Computed values

compound, space group, case, method, remark, result
InBNP, P3m1, at 10 GPa, PBEsol, -, V/N 13 Å3/atom
VPd2Cu intermetallic, P4/mmm, -, PBEsol, -, bulk modulus 200 GPa
YLa2Al2 intermetallic, Cmmm, -, HISS, -, density of states N(E) averaged over approximately EF ± 0.2 eV 0.850 states/eV per atom
Ba4BiAs3O10, P1, in the unit cell of Ba4BiSb3O10, optB86b-vdW, -, theoretical minimum vertical band gap 2.486 eV
PdAu2Zn2 intermetallic, R-3m, under biaxial strain of -0.5% in the (0001) plane, PBEsol, -, density of states N(E) averaged over approximately EF ± 0.2 eV 0.213 states/eV per atom; E_strain 0.584 meV atom⁻¹; average in-plane stress (tensile positive) -1.278 GPa
titanium tin tantalum selenide TiSnTaSe6, P3m1, -, HSE06, doubtful: it includes the strain energy of another functional's geometry, heat of formation -0.8 eV atom⁻¹
copper bismuth zirconium sulfide CuBiZrS4, Imma, -, PBEsol, -, lowest zone-centre optic mode frequency (negative when imaginary) 38.82 cm-1
YAu4CuGa2 intermetallic, P4/mmm, -, HSE06, -, density of states N(E) averaged over approximately EF ± 0.2 eV 0.334 states/eV per atom
Cu2MnGeS2Te2, Fmm2, -, r2SCAN, -, V/N 23 Å3/atom
GeSi8C, R3m, -, PBEsol, -, density of states N(E) averaged over approximately EF ± 0.2 eV 0.087 states/eV per atom
lanthanum yttriate, Imma, -, PET-MAD-S 1.6 (machine-learned potential), -, energy relative to the Pnma phase 30.87 meV atom⁻¹
BaHOCl, P6_3mc, -, r²SCAN+D3(BJ), -, lowest zone-centre optic mode frequency (negative when imaginary) 30.71 cm-1; ⟨ε∞⟩ 2.674; directionally averaged long-wavelength refractive index 1.635; optical anisotropy Δn (ne − no) -0.021